## low-density a-InGaZnO4 (ρ = 5.24 g/cm³), O atom (bonded to 1 In, 1 Ga and 1 Zn; 2.96 Å from the defect) at interstitial H (charge -1; as H on metal; nearest metals Zn at 1.6 Å, Zn at 1.7 Å, In at 3.3 Å, Zn at 3.4 Å and Zn at 3.4 Å)
r2SCAN results
remark: not checked against measurements; a learned potential made the glass; usually not the lowest form at this charge; without the cell's charged background, about 0.2 eV higher per unit of positive charge; with the core hole its sign may differ
initial-state O 1s core-level shift (CLS) from the mean O binding energy in the defect-free film: 0.36 eV
initial-state O 1s core-level shift (CLS) from the same atom's binding energy in the pristine structure: -0.09 eV

## cyclo[C(CCH)CCHCHCH]* + * → cyclo[C(CCH)CCCHCH]* + H* over Ir(211)
RPBE//rev-vdW-DF2 results
forward barrier Ea,fwd, referenced to the adsorbed reactant: 0.86 eV

## gas-phase dissociative electron attachment e⁻ + ZnH(OtBu) → ZnH + OtBu⁻
ωB97M-V//ωB97X-D3(BJ) results
remark: not checked against measurements
minimum energy thermochemically required for the reaction at 0 K: 2.03 eV

## (110) surface of ZnF2, top Zn atom (originally bonded to 5 F) carrying 2 acac (the surface has 2 F fewer), 1.65 nm² supercell
r2SCAN+rVV10 results
remark: a state may be metastable; crowded by its periodic images
Bader charge of the Zn atom: 1.49 e
total ligand charge from Bader analysis: -1.30 e
outward shift of the Zn atom: 0.29 Å
shortest zinc–surface bond length: 2.01 Å
remaining surface coordination of the Zn atom, ligands excluded: 4

## clean Si(001)-(2×1) apart from the reaction site, reaction GeH3* → GeH2* + H* (decomposition of an adsorbed fragment; the group's H moves to a surface Si atom that is bonded to its site, and its Ge atom bonds to a surface Si atom that is bonded to its site) at neighbouring atoms of two dimers in one row (Si-GeH3 and Si-H), 2.36 nm² supercell
r2SCAN+rVV10 results
remark: a state with two lone dangling bonds may have a lower, spin-polarized form; the path was followed in a higher electronic state
product-state bond length of the newly formed H–Si bond: 1.50 Å
product-state bond length of the newly formed Ge–Si bond: 2.38 Å

## bare Ru(0001) surface, reaction benzotriazole → C6H4N3* + H* (by N-H scission), surface cell area 1.01 nm²
r2SCAN+rVV10 results
remark: not checked against measurements
reaction energy from the separated reactants to the adsorbed products, with the surface annealed: -3.74 eV

## one O2 molecule on free-standing monolayer h-BN with a four-atom hole (one N and its three neighbours) whose 6 rim atoms are replaced by O
transition-state theory on RPBE-D3(0) on r2SCAN+rVV10 geometries results
remark: not checked against measurements; rough, by a factor of ten or more; no tunnelling
log10(rate/s⁻¹) for single-pore barrier crossing from the gas (p = 1 bar, T = 25 °C): -9.3
log10(rate/s⁻¹) for single-pore barrier crossing from the gas (p = 1 bar, T = 400 °C): -1.4

## amorphous indium gallium zinc oxide with an atomic ratio of In:Ga:Zn = 10:1:1, O atom (bonded to 2 In and 1 Zn at 1.99 to 2.05 Å), no defects, quench #2
r2SCAN results
remark: such values missed their lab check; a learned potential made the glass
¹⁷O quadrupole coupling constant (C_Q): 4.60 MHz
electric-field-gradient (EFG) asymmetry η: 0.61

## zinc-blende SiGe (space group F-43m), interstitial H, an ordered alloy, charge +1, C3v symmetry, local vibrational mode: the highest of 3, an asymmetric Si-H-Ge stretch
r2SCAN results
remark: rough, as the stretch pulls hard on its neighbours
mode frequency (harmonic): 2060 1/cm
harmonic frequency calculated in the 64-atom host supercell with one k-point: 2045 1/cm
harmonic wavenumber with deuterium substituted for the hydrogen atom of the defect: 1465 1/cm

## bare monoclinic HfO2(001), F atom (in F5W; bonded to W, and to Hf of the surface; F-W 1.93 Å, F-surface Hf 2.39 Å) of reacted WF6 (split into F5OW (with O from the slab, on Hf) and F (on Hf)), coverage 0.95 per nm²
HSE06 ΔSCF on r2SCAN+rVV10 geometries results
remark: its lab check passed, but had no case like this; the surface is metastable, as it has a lower form; other products may be lower
F 1s XPS binding energy referred to the vacuum level of the surface before adsorption and calibrated to a single measured peak: 692.41 eV

## amorphous In-Ga-Zn oxide (In:Ga:Zn = 1:2:1), Ga atom (bonded to 4 O; 3.14 Å from the defect) at an O vacancy holding two H (charge +2; as one H on metal and a hydroxyl; the missing O was bonded to 1 In, 2 Ga and 1 Zn; nearest metals Ga at 1.7 Å, Ga at 2.2 Å, In at 2.4 Å, Zn at 2.5 Å and Zn at 3.6 Å)
LAK on r2SCAN geometries results
remark: such values missed their lab check; a learned potential made the glass
⁷¹Ga quadrupolar coupling constant C_Q: -8.7 MHz

## ZB indium arsenide, sodium in an interstitial position, at the chemical-potential limit giving the lowest formation energy, Δμ(Na) = -0.7 eV (elemental reference)
r2SCAN+rVV10 with HSE06 band edges + a hydrogenic model with r2SCAN's band mass results
remark: a lower state may be missing; not checked against measurements
formation energy (charge 0, Fermi level at VBM): 0.31 eV

## monoclinic gallium oxide, substitutional niobium impurity at the gallium site, octahedral Ga site, +2 charge state, free-carrier scattering neglected, defect concentration 1×10²⁰ cm⁻³
r2SCAN + T-matrix and Boltzmann transport results
remark: this method missed its lab check on dopants that give free carriers
mode-averaged phonon scattering rate at 1.5 THz due solely to defect-induced mass disorder: 0.052 ns⁻¹
mode-averaged phonon scattering rate at 2 THz due solely to defect-induced mass disorder: 0.21 ns⁻¹
mode-averaged phonon scattering rate at 3 THz due solely to defect-induced mass disorder: 1.4 ns⁻¹
mode-averaged phonon scattering rate at 4 THz due solely to defect-induced mass disorder: 8.2 ns⁻¹
mode-averaged phonon scattering rate at 6 THz due solely to defect-induced mass disorder: 6.0 ns⁻¹

## OH-terminated amorphous SiO2 (4.1 OH nm⁻²), reaction O-H* + Ir(acac)3 → O-Ir(acac)2* + Hacac (Ir(acac)3 = tris(acetylacetonato)iridium) at a full inhibitor layer of (dimethylamino)trimethylsilane (bound by SiMe3(NMe2) + H* → SiC3H9* + C2H7N; 2.8 per nm²), less one molecule per cell,, A = 1.45 nm², P = 10 Pa
transition-state theory on optB88-vdW//r2SCAN+rVV10 results
remark: not checked against measurements; from a constrained structure, not a true saddle; one patch of a glass that a learned potential made; the slab has a lower form; the top may be a constrained point on the way into the layer; with estimated vibrations
log10 of net reaction events per site per second at 150 °C, disregarding competing reactions: -15.7
log10 of net reaction events per site per second at 250 °C, disregarding competing reactions: -13.6
log10 of net reaction events per site per second at 350 °C, disregarding competing reactions: -12.1

## the reaction Ru(Me-amd)2* → Ru(CH3NC(CH3)NCH2)(Me-amd)* + H* on Al-terminated RuAl(100), Me-amd: N,N'-dimethylacetamidinate
rev-vdW-DF2 results
remark: the barrier may be too low, as DFT didn't follow the whole path
C-H bond length in the transition state (breaking bond): 1.95 Å
imaginary frequency of the transition state (magnitude, rigid slab): 157 1/cm
Q_ads^TS (Bader, net): -3.08 e
ZPE correction to Ea,fwd: -0.16 eV

## gaseous MoMeCl5, name: pentachloro(methyl)molybdenum
ωB97M-V//ωB97X-D3(BJ) results
remark: not checked against measurements
vertical IP: 9.96 eV
adiabatic ionization energy (AIE) including structural rearrangement of the cation: 6.66 eV
vertical electron affinity: 4.18 eV